Task: estimate the HSE result for TlFe3(CO3)4 (C2, no. 5).
Answer: calculated direct band gap 0.89 eV and calculated band gap with SOC 0.89 eV

Task: estimate the HSE result for Li3PtSc3O8 (R-3m, no. 166).
Answer: calculated direct band gap 3.96 eV, calculated band gap with SOC 3.83 eV and calculated minimum direct band gap with spin-orbit coupling 3.83 eV

Q: What does HSE give for C12H14N2NiO8 (P-1)?
A: The calculated direct band gap is 3.51 eV.

Q: What does HSE give for KNa2YBr6 (R3)?
A: The calculated direct band gap is 5.82 eV, the calculated band gap with SOC is 5.62 eV and the calculated minimum direct band gap with spin-orbit coupling is 5.70 eV.